Simulation summary

1. initially clean GaAs(110) after adsorption of 4.4 Cl atoms per nm², lateral cell area of 1.35 nm²: r²SCAN+rVV10 (remark: a rebuilt layer, which a real surface needn't reach; this method missed its lab check on level shifts) ΔV_vac relative to the unmodified surface, referenced to the bulk-like potential in the slab interior 0.84 eV
2. amorphous SiO2 with 4.1 OH per nm², tricarbonyl(trimethylenemethane)ruthenium adsorbed on a full inhibitor layer of trimethoxy(propyl)silane (bound by Si(nPr)(OMe)3 + H* → SiC5H13O2* + CH4O; 2.8 per nm²), 1.45 nm² cell: transition-state theory on ωB97M-V//r²SCAN+rVV10 (remark: not checked against measurements; one patch of a glass that a learned potential made; the slab has a lower form; with estimated vibrations) log10 k_des (k_des in s⁻¹) for desorption of the intact molecule at 150 °C 12.9